LDA run on YSc2AlN4 (P2/m) (remark: doubtful: it includes the strain energy of another functional's geometry) finished: excess enthalpy over a mechanical mixture of Cmmm YSc₃N₄ and Cmmm YAl₃N₄ = 78.37 meV atom⁻¹
LDA run on YScAl₂N₄ (Cmmm, #65) (remark: doubtful: it includes the strain energy of another functional's geometry) finished: excess enthalpy over a mechanical mixture of Cmmm YSc₃N₄ and Cmmm YAl₃N₄ = 167.6 meV atom⁻¹